Q: What does r²SCAN+rVV10 give for a free-standing (111) film of 10 cation layers cut from polar orthorhombic (Pca21) HfO2 (polar axis c, with 1 × (F⁻ added on the positive face and O replaced by F on the negative face) per 45 Å² cell) (remark: not checked against measurements)?
A: The mean bond length in cation plane 7 from the P+ surface is 2.131 angstrom, the mean bond length in cation plane 8 from the P+ surface is 2.130 angstrom, the mean bond length in cation plane 9 from the P+ surface is 2.130 angstrom and the mean bond length in cation plane 10 from the P+ surface is 2.105 angstrom.

Task: estimate the r²SCAN on r²SCAN+rVV10 geometries result for a surface Ge atom (bonded to 3 Ge, and to O of the adsorbate; 0.6 Å below the adsorbate-free surface's top heavy atom) beside intact adsorbed acetone on bare Ge(100), with buckled dimers (p(2×2)) (coverage 0.78 per nm²).
Answer: ground-state QTAIM charge of Ge 0.52 e and final-state Bader charge of Ge, including the core-hole charge 0.31 e

Q: What does r²SCAN+rVV10 give for a wurtzite-type Ga$_{0.67}$Sc$_{0.33}$N(0001) capacitor with Si-terminated NiSi$_2$(111) electrodes at zero bias (8 cation planes thick, ordered alloy with zigzag chains of the rarer cation, fluorite-type NiSi2 strained to fit the film, abrupt single-domain model, at the interface that the polarization points toward) (remark: not checked against measurements)?
A: The number of contacts per unit area between film Ga and electrode Si atoms is 7.0 per nm², the d$_{min}$(Ga_film–Si_electrode) is 2.52 angstrom, the average Ga(film)–Si(electrode) contact distance is 2.55 angstrom, the number of contacts per unit area between film Sc and electrode Si atoms is 8.2 per nm², the d$_{min}$(Sc_film–Si_electrode) is 2.76 angstrom and the average Sc(film)–Si(electrode) contact distance is 3.08 angstrom.

Task: estimate the HSE06 result for substitutional Mg on an In site near the amorphous HfO$_2$/amorphous In$_3$GaZn$_2$O$_8$ interface (1.1 Å into the amorphous In3GaZn2O8 from interface 2, at a site bonded to 6 O) (remark: one site in one model; the glass itself may hold the carrier; involves a charge at which the stack's own anions bond to each other; not converged with the cell's size; this method missed its lab check; includes rebonding).
Answer: offset ΔQ of the potential energy minima in the configuration coordinate diagram, +1/-1 14.8 amu^½ Å

Task: estimate the rev-vdW-DF2//r²SCAN+rVV10 result for the reaction Sb(CH3)3(g) → Sb(CH3)2* + CH3* (dissociative adsorption; Sb(CH3)2 goes to the As atom and CH3 to the Ga atom) at two bonded surface atoms (bare Ga and bare As) on clean (110) face of GaAs (1.35 nm² cell) (remark: r2SCAN+rVV10 missed its lab check on barriers; a higher saddle may lie on the way).
Answer: activation barrier from the adsorbed state 1.72 eV, energy of the transition state above the separated reactants 0.81 eV and reverse reaction barrier 1.96 eV

Q: What does r²SCAN molecular dynamics give for the recoil ejection of GaCl from the surface of reconstructed a-InGaZnO$_4$ surface with OH, where Cl has displaced OH at 5.2 per square nanometre (kick along the outward normal to the group GaCl as a whole with ligands that it shared with its neighbours, which has 3 Ga-O and 1 Cl-In bonds to the surface and whose Ga lies 3.27 Å below the highest atom, 1.16 nm² cell at 0 K, one trajectory after a recoil of 15.49 eV) (remark: a learned potential made the glass)?
A: The normal kinetic energy of GaCl at 10.3 fs is 13.81 eV, the normal kinetic energy of GaCl at 20.8 fs is 10.81 eV, the normal kinetic energy of GaCl at 32.8 fs is 7.83 eV, the normal kinetic energy of GaCl at 46.3 fs is 6.39 eV, the normal kinetic energy of GaCl at 61.3 fs is 5.28 eV and the normal kinetic energy of GaCl at 79.3 fs is 4.18 eV.

Task: estimate the rev-vdW-DF2 on r²SCAN+rVV10 geometries result for one Hf atom on a free-standing h-BN sheet, one layer thick, with a 21.8° grain boundary built from 5-7 dislocation cores with N-N bonds (remark: the same calculation in r2SCAN+rVV10 missed its lab check).
Answer: binding strength at the deepest site, measured from the isolated atom (positive if bound) 4.69 eV and ΔE$_{min}$ (ref. adatom on pristine sheet) -3.92 eV

Q: What does r2SCAN give for a Zn atom (bonded to 3 O and 1 H; to 4 O without the defect; 1.71 Å from the defect) at interstitial H (charge -1; as H on metal; nearest metals Zn at 1.6 Å, Zn at 1.7 Å, Zn at 2.5 Å, Zn at 3.0 Å and Ga at 3.0 Å) in amorphous gallium zinc oxide with an atomic Ga:Zn ratio of 1:5 (remark: such values missed their lab check; a learned potential made the glass; usually not the lowest form at this charge; includes a lasting rearrangement of the glass)?
A: The ⁶⁷Zn NQCC (C_Q) is -15.3 MHz and the quadrupolar asymmetry parameter η$_Q$ is 0.88.

Task: estimate the r²SCAN on HSE06 geometries result for Al on Zr's site next to Ta on Hf's site in HfZrO4 (space group Pc) (polar orthorhombic phase, Hf and Zr in alternate (001) planes, charge -1, spin 1/2, about C1 symmetry, nucleus: O with 2 Zr at 2.10 to 2.22 Å, 1 Ta at 2.16 Å and 1 Hf at 2.25 Å, 2.16 Å from the atom with the most spin).
Answer: eQV_zz/h at the ¹⁷O nucleus -1.93 MHz and ∫(ρ↑ − ρ↓) dV over the atom's Voronoi cell 0.040 electrons

Q: What does ωB97M-V//r²SCAN+rVV10 give for octafluorocyclobutane adsorbed on fluorinated rutile SnO2(110), with 4.7 terminal F and 4.7 bridging F per nm² (coverage 0.78 per nm², intact) (remark: not checked against measurements; depends on the slab's thickness)?
A: The adsorption energy E$_{ads}$ (negative = exothermic) is -0.48 eV.

Q: What does r²SCAN + one-dimensional multiphonon theory with HSE06 coupling give for an indium-on-phosphorus antisite defect in zinc blende InP (space group F-43m, No. 216) (net spin 2 μB at charge +2 and 3 μB at charge +1) (remark: the spin is unsure; from an extrapolated curve; other routes probably dominate; such values missed their lab check badly, and real capture can be far faster)?
A: The direct MPE electron capture cross section at 300 K (initial charge +2) is 2.9e-20 cm².

Task: estimate the LAK on r²SCAN geometries result for an O atom (bonded to 1 In and 3 Zn; 2.59 Å from the defect) at an O vacancy holding one H (charge -1; as H on metal; the missing O was bonded to 1 In, 1 Ga and 2 Zn; nearest metals Ga at 1.5 Å, Zn at 1.9 Å, In at 2.0 Å, Zn at 2.7 Å and Zn at 2.8 Å) in amorphous In-Ga-Zn oxide (In:Ga:Zn = 5:1:6) (remark: such values missed their lab check; a learned potential made the glass; it may ionize in a larger cell; metals trap two of the electrons, and in HSE06 such forms are almost never as stable as charge +1).
Answer: ¹⁷O quadrupolar coupling constant C_Q 3.18 MHz

Q: What does ωB97M-V/C-PCM//B3LYP-D4 give for cleavage of Hf–O in Hf(OH)$_3$–OY(OH)$_2$(H$_2$O) by HF$_2$⁻ (aq.), doped or mixed HfO$_2$ cluster model (3 further explicit waters, etchant at 1 mol/L, a path on which the metal first binds the new group) (remark: this method missed its lab check; the change with temperature is unreliable; the metal has fewer neighbors than in many solids, so may react far more easily than its film; the metal may hold too few waters; ωB97M-V's barriers on metals are below measured ones; forms with a further bridge, which can be much lower, were left out)?
A: The log10 k (Eyring, per bond, k in s⁻¹, 80 °C, 1 M etchant) is 2.3.

Q: What does PBEsol on r²SCAN geometries give for a recoil event initiated on the tungsten sublattice of Se$_2$W (2H polytype, bonded to 6 Se, 150-atom cell at 0 K, at r2SCAN+rVV10's lattice, kicked along [1 -0.71 -0.29 -0.73], 24° from pointing at a bonded neighbour, on a line that passes 1.0 Å from the Se atom 2.3 Å ahead, one trajectory after a recoil of 27.1 eV) (remark: not checked against measurements)?
A: The stored energy of the relaxed damage is 8.12 eV.

Q: What does harmonic transition-state theory on optB88-vdW//rev-vdW-DF2 give for the reaction HI* → H* + I* on Ru(0001) precovered with 2.9 tmm per nm² (1.02 nm² cell, tmm: trimethylenemethane) (remark: the same calculation in rev-vdW-DF2 missed its lab check on clean surfaces' barriers)?
A: The log10 of the rate constant of the forward reaction in s⁻¹ at 200 °C is 8.4, the log10 of the rate constant of the forward reaction in s⁻¹ at 300 °C is 8.9, the log10 of the rate constant of the forward reaction in s⁻¹ at 400 °C is 9.3 and the log10 of the reverse reaction rate per site in s⁻¹ at unit coverages and 300 °C is -7.5.

Task: estimate the DLPNO-CCSD(T)/CBS//B3LYP-D4 plus ωB97M-V/SMD solvation result for H$_3$O⁺-assisted hydrolysis of Si(OH)$_3$–CH$_3$ (a cluster mimicking low-k organosilica) at the Si–C bond in water (1 further explicit water, etchant at 1 mol/L, dissociative path) (remark: this method missed its lab check; the change with temperature is unreliable; with so few waters the barrier may be far off).
Answer: log10 k (Eyring, per bond, k in s⁻¹, 80 °C, 1 M etchant) -12.7 and log10 k (Eyring, per bond, k in s⁻¹, 160 °C, 1 M etchant) -9.3

Q: What does r2SCAN give for Mg on Si's site next to a vacancy of Si in 4H-SiC (space group P63mc) (on the quasi-cubic site of Si and the quasi-cubic site of Si, net spin 1 μB at charge -1 and 2 μB at charge -2, in a metastable form at charge -2) (remark: the same atoms are lower as another defect; may be a broken-symmetry spin state; the spin is unsure; the pair isn't bound at some charges; such energies were too low in their lab check)?
A: The vertical transition energy for radiative electron capture, initial charge state -1 is 0.94 eV, the E$_{abs}$ for electron photoemission to the conduction band from q = -2 (vertical) is 1.85 eV, the vertical emission energy for radiative hole capture at charge state -2 is 0.76 eV and the optical ionization energy (vertical) for hole detrapping from charge -1 is 1.66 eV.

Q: What does LAK on r²SCAN geometries give for MgZnO$_2$ (space group 26, Pmc2₁) with an H concentration of 6.6×10²⁰ cm⁻³ on O sites (1.56% of them) (ordered alloy, periodic array of neutral dopants, site beside 2 Mg and 2 Zn, at the undoped r2SCAN lattice, site symmetry m, no spin-orbit coupling) (remark: not checked against measurements; another form is close in energy, and other methods may prefer it)?
A: The electron Fermi energy (E$_F$ − E$_c$) from the unperturbed host band structure at the same carrier concentration is 0.740 eV and the density of states at the Fermi energy for a rigid-band model of the pristine host with equal electron density is 1.6e+21 per eV per cm³.

Q: What does RPBE give for interfacial diffusion of O at the Mo(110)/TaN(0001) coincidence interface with N-terminated WC-type TaN (matched at 15:14 surface cells, rotated by 0.4°, TaN strained by 1.4% and -0.7%) (remark: the same calculation in r2SCAN missed its lab check; an idealized interface; metastable, as the host can rebuild around the defect)?
A: The ΔE(O_i) relative to the most stable O state there is 0.00 eV.

Task: estimate the HSE06 on r²SCAN geometries result for an In atom (bonded to 6 O at 2.18 to 2.28 Å) in a-In–Ga–Zn–O with cation ratio In:Ga:Zn = 1:2:1 (defect-free, quenched sample 6) (remark: such values missed their lab check, which had only other elements; a learned potential made the glass).
Answer: ¹¹⁵In quadrupolar coupling constant C_Q 159 MHz

Q: What does optB88-vdW//rev-vdW-DF2 give for HCO adsorbed on Mo(110) precovered with 2.3 acac per nm² (1.75 nm² cell, acac: acetylacetonate) (remark: the same calculation in rev-vdW-DF2 missed its lab check on clean surfaces; the layer rearranges into a higher form than its reference, and a lower one may exist; the layer has a lower arrangement that the search missed)?
A: The formation energy E$_f$ with respect to gaseous CH$_4$, H$_2$O and H$_2$ is 0.48 eV.

Q: What does r2SCAN give for ZrO$_2$:(Sc,W) in the polar Pca2₁ phase, on 12.5% and 6.25% of cation sites respectively (stress-free, one quasi-random Zr26Sc4W2O64 cell, single domain, axis 1 the long one and 3 along the polarization as counted from fluorite) (remark: not checked against measurements)?
A: The C$_{44}$ is 80 GPa, the C$_{55}$ is 67 GPa and the C$_{66}$ is 105 GPa.

Task: estimate the LDA on PBEsol geometries result for structurally amorphous Mo$_{48}$N$_{12}$O$_{40}$ (melt-quenched) (remark: a learned potential made the glass).
Answer: D(E$_F$) 0.44 states/(eV atom)

Task: estimate the HSE06 on r²SCAN geometries result for a Ga atom (bonded to 4 O; 2.82 Å from the defect) at an O vacancy holding two H (charge 0; as two H on metals; the missing O was bonded to 3 Ga; nearest metals Ga at 1.8 Å, Ga at 2.1 Å, Ga at 2.2 Å, Zn at 3.4 Å and Ga at 3.5 Å) in amorphous Ga-Zn oxide (Ga:Zn = 2:1) (remark: such values missed their lab check; a learned potential made the glass; the sign means little, as η is near 1).
Answer: ⁷¹Ga quadrupole coupling C_Q (eQV_zz/h) 5.5 MHz

Q: What does binary-encounter-Bethe (BEB) theory on Hartree-Fock orbitals with an ωB97M-V threshold give for gaseous YCl2(NiPr2) (name: dichloro(diisopropylamido)yttrium) (remark: not checked against measurements)?
A: The electron-impact total ionization cross section (TICS) at 50 eV is 25.8 Å², the electron-impact total ionization cross section (TICS) at 70 eV is 27.5 Å², the electron-impact total ionization cross section (TICS) at 100 eV is 26.7 Å², the electron-impact total ionization cross section (TICS) at 200 eV is 21.1 Å², the electron-impact total ionization cross section (TICS) at 500 eV is 12.3 Å² and the electron-impact total ionization cross section (TICS) at 1000 eV is 7.47 Å².

Task: estimate the PBEsol ΔSCF on r²SCAN+rVV10 geometries result for a Cl atom (bonded to Ge; 4.0 Å above the adsorbate-free surface's top heavy atom) of intact adsorbed GeCl4 on (111) surface of iridium with 25% of its fcc hollows occupied by oxygen in a 2×2 superstructure (coverage 0.98 per nm²) (remark: not checked against measurements; at best metastable, as a reacted form is lower).
Answer: Cl 2p3/2 BE shift (after adding the work function of the surface without adsorbates, reference: Cl attached to Ge in GeCl$_4$ vapor) -2.71 eV

Task: estimate the r2SCAN result for an In atom (bonded to 4 O and 1 H; to 5 O without the defect; 1.96 Å from the defect) at an O vacancy holding one H (charge +1; as H on metal; the missing O was bonded to 2 In and 2 Zn; nearest metals Zn at 1.9 Å, In at 2.3 Å, Zn at 2.6 Å, In at 2.7 Å and Zn at 3.1 Å) in amorphous indium zinc oxide with an atomic In:Zn ratio of 1:2 (remark: not checked against measurements; a learned potential made the glass; without the cell's charged background, about 0.2 eV higher per unit of positive charge; with the core hole its sign may differ).
Answer: In 1s BE shift (initial state only) vs. mean In BE of the defect-free film 0.35 eV and initial-state chemical shift of the In 1s XPS binding energy from the same atom's defect-free value 0.47 eV

Task: estimate the HSE06 result for a molybdenum substitutional on titanium in antiferrodistortive O$_3$SrTi (net spin 0 μB at charge +2 and 1 μB at charge +1) (remark: the carrier changes its orbital on the way; depends on the cell's size; may include a distortion of the host itself; from an extrapolated curve; such barriers missed their lab check, and real ones can be far lower).
Answer: E$_b$,n (classical, CC diagram, q = +2 before capture) 0.01 eV

Task: estimate the ωB97M-V/SMD//B3LYP-D4 result for the first intermediate in the aqueous cleavage of the Si-H bond of Si(OH)3-H by NH2O⁻ (3 further explicit waters, etchant at 1 mol/L, associative path; at this point: adduct).
Answer: Si–H(leaving group) Wiberg bond index 0.78, q$_{IAO}$(central Si) 1.62 e and IAO charge on the leaving H -0.28 e

Task: estimate the RPBE//rev-vdW-DF2 result for SiH$_2$Cl$_2$(ads) → SiHCl$_2$(ads) + H(ads) on iPr-amd-precovered (1.3 nm⁻²) Ni/Si-terminated NiSi(111) (1.54 nm² cell, iPr-amd: N,N'-diisopropylacetamidinate) (remark: the saddle is mainly another motion than the bond's breaking; the clean surface's cell may differ in width).
Answer: TS energy shift, covered minus clean surface, gas-referenced 0.35 eV

Q: What does r²SCAN+rVV10 give for Hf$_{0.5}$Zr$_{0.5}$O$_2$:(Y,Mo) in the polar Pca2₁ phase, on 12.5% and 6.25% of cation sites respectively (stress-free, one quasi-random Hf13Zr13Y4Mo2O64 cell, uniform polarization reversal with the polar and spacer layers swapping roles)?
A: The mean displacement of the anion sublattice relative to the cation sublattice is 0.508 angstrom and the average effective charge carried by an anion during switching is -1.96 e.

Q: What does PBEsol give for the non-close-packed step running along [11-2] on the (111) surface of Pt (space group Fm-3m, No. 225) (unreconstructed, one layer high, from the vicinal (243) surface with terraces 8.3 Å wide) (remark: such dipoles came out smaller than the few measured ones)?
A: The dipole moment per step-edge period μ$_{step}$ (positive for a work function decrease) is 0.223 D.